First-principles data

[PET-MAD-S 1.6 (machine-learned potential)] ZrVSi [P4/nmm], neutral V vacancy, 24-atom cell, from the pure elements: E_f = 2.7 eV
[GGA-PBEsol] AgZr2 [I4/mmm], (001) surface, 12.1 Å film: vacuum work function = 3.8 eV
[r2SCAN meta-GGA] Na3Bi [Fm-3m, cubic], (110)-oriented surface, 10.8 Å slab: ionization potential = 3.3 eV
[HSE06 hybrid DFT] CdZn2Te3 [P3m1, trigonal], neutral F_i center, periodic cell with 24 atoms (remark: doubtful): total spin magnetic moment of the cell = 0.000 Bohr magnetons, largest local spin magnetic moment μ_spin = 0.000 Bohr magnetons
[PET-OMat-S (machine-learned potential)] NbAs2 [I4/mmm, tetragonal], (110)-oriented surface, 12.0 Å slab: γ_surf = 0.7 J m⁻²
[GGA-PBEsol] fcc Ag, (001)-oriented surface, 8.1 Å slab: density of states N(E) averaged over approximately EF ± 0.2 eV = 0.266 states/eV per atom
[WC] Fe2As [P4/nmm, tetragonal], (100)-oriented surface, 7.1 Å slab: density of states N(E) averaged over approximately EF ± 0.2 eV = 1.111 states/eV per atom, spin polarization near EF = -38.09 %, largest local spin magnetic moment μ_spin = 2.388 Bohr magnetons
[GGA-PBE] ordered In0.4Al0.6As [C2, monoclinic], Pb_Al center (site 1 of 2), sublattice concentration 1/9 (remark: doubtful): total spin magnetic moment of the cell = 0.381 Bohr magnetons, largest local spin magnetic moment μ_spin = 0.033 Bohr magnetons
[r2SCAN meta-GGA] CdZn2O3 [P21]: lattice parameter a = 3.326 Å, unit-cell edge length b = 5.339 Å, c-axis length = 9.027 Å
[GGA-PBE] Sc2In3GaN6 [P4mm, tetragonal], Cd_Sc center (site 1 of 2), sublattice concentration 1/8: lattice parameter a = 3.244 Å, c-axis length = 13.83 Å, average nearest-neighbor distance at the 6-coordinate dopant site = 2.428 Å, lattice volume change on a per-atom basis = 0.752 %
[vdW-DF-C09] LaYO3 [P21/m], (010) surface, 3.7 Å film: computed E_gap = 3.5 eV
[GGA-PBEsol] alpha-Si3N4, neutral V_N center (site 2 of 4), periodic cell with 28 atoms: total spin magnetic moment of the cell = 1 Bohr magnetons, largest local spin magnetic moment μ_spin = 0.103 Bohr magnetons